At the DFT-LDA level, the (11-20) surface of In2AlP2As [P3m1] (6.2 Å film) shows an electron affinity of 4.74 eV.

At the PBE+D3(BJ) level, a 2D form of CdCl₂ [R3̄m] (2 layers) shows an electron affinity of 4.26 eV.

According to HSEsol, the (111) surface of cubic Ag2O [Pn-3m] (10.9 Å film) has an electron affinity of 4.34 eV.

At the optB88-vdW level, the fergusonite NbYO₄(110) surface [C2/c] (9.6 Å film) shows an electron affinity of 2.15 eV.

At the PBE+D3(BJ) level, the CuPt-ordered Ga₂AsSb(112̄0) surface [R3m] (8.3 Å film) shows an electron affinity of 3.93 eV.

At the GGA-PBEsol level, the SnGe₃(112̄0) surface [R3m] (8.3 Å film, hydrogen-capped) shows an electron affinity of 3.72 eV.

At the HSE06@PBE level, the (11-20) surface of InAl2As3 [P3m1] (6.2 Å film) shows an electron affinity of 4.58 eV.

According to HSE06@PBE, the Pt₃RbCsS₄(110) surface [Fmm2] (5.5 Å film) (remark: doubtful: the step to a band edge, which was taken from another method's bands, may not hold here) has an electron affinity of 2.98 eV.

According to vdW-DF-cx, the La₂Si₃N₄O₃(100) surface [P4̄2₁m] (7.8 Å film) has an electron affinity of 2.03 eV.

According to GGA-PBEsol, the SnGeO₄(010) surface [P2₁/c] (4.7 Å film) has an electron affinity of 6.23 eV.

At the HSE06@PBE level, a sheet of δ-GaSe [P63mc] (4 layers) shows an electron affinity of 3.63 eV. In experiments on GaSe (phase not stated), the electron affinity is 3.35 eV.

According to DFT-LDA, the Zn₂BeS₃(112̄0) surface [P3m1] (5.5 Å film) has an electron affinity of 4.07 eV.

At the r2SCAN+rVV10 level, the Ti₃ZrO₈(100) surface [Cmmm] (9.9 Å film) shows an electron affinity of 5.74 eV.

At the DFT-LDA level, a sheet of LaOI [P4/nmm] (1 layer) shows an electron affinity of 3.05 eV.

At the GGA-PBE level, a sheet of CdHgBr4 shows an electron affinity of 4.91 eV.

According to r2SCAN+D3(BJ), a 2D form of Hf₂Se₃S₃ [Pm] (2 layers) (remark: doubtful) has an electron affinity of 5.69 eV.

At the PBE+rVV10L level, a 2D form of MoWS₂Se₂ [Pm] (1 layer) shows an electron affinity of 3.90 eV.

At the r2SCAN meta-GGA level, the chalcopyrite MgSiN₂(110) surface [I4̄2d] (6.5 Å film) shows an electron affinity of 2.66 eV.

According to r2SCAN+D4, a 2D form of Bi₃SbS₂Te₄ [Cm] (2 layers) (remark: doubtful) has an electron affinity of 4.29 eV.

According to GGA-PBE, the B1 KI(001) surface (10.8 Å film) has an electron affinity of 1.79 eV. In experiments on KI (Fm-3m), the electron affinity is 1.2 eV.

According to GGA-PBEsol, the BaCaS₂(112̄0) surface [R3̄m] (8.5 Å film) has an electron affinity of 2.08 eV.

At the DFT-LDA level, a 2D form of Bi₂Sb₂SeTe₅ [Pm] (2 layers) (remark: doubtful) shows an electron affinity of 4.56 eV.

According to PBE+D3(BJ), a 2D form of Sb₄SSe₂Te₃ [Cm] (2 layers) (remark: doubtful) has an electron affinity of 4.71 eV.

According to HSE06 hybrid DFT, the (010) surface of SnGeSi4 [Imm2] (4.0 Å film, hydrogen-capped) has an electron affinity of 2.93 eV.